C (Fd-3m), S on C's site next to S on C's site, charge -1, spin 1/2, about Cs symmetry, nucleus: C with 4 C at 1.43 to 1.60 Å and 1 S at 2.08 Å, 2.08 Å from the atom with the most spin by HSE06 -> ¹³C hyperfine A-tensor eigenvalue closest to zero 43.4 MHz, intermediate-magnitude principal value of the ¹³C hyperfine tensor 43.4 MHz, largest-magnitude principal component of the carbon-13 HFC tensor 46.5 MHz, core-polarization correction to the ¹³C Fermi-contact hyperfine coupling 1.12 MHz
3C-silicon carbide, Cu-for-Si substitution (Cu(Si)), 3C polytype, charge -2, spin 1/2, about C1 symmetry, nucleus: C with 4 Si at 1.87 to 1.91 Å, 4.76 Å from the atom with the most spin, the lower in isotropic coupling's size of 2 such by HSE06 -> ¹³C hyperfine A-tensor eigenvalue closest to zero 7.45 MHz, intermediate-magnitude principal value of the ¹³C hyperfine tensor 7.48 MHz, largest-magnitude principal component of the carbon-13 HFC tensor 12.2 MHz, core-polarization correction to the ¹³C Fermi-contact hyperfine coupling -1.47 MHz